When TiZn2Si (#123) (+1% (001) biaxial strain) is calculated with HSE06, the calculated band-gap energy is 0.00 eV. When TeS2 (R-3m) is calculated with LDA, the calculated band-gap energy is 0.22 eV.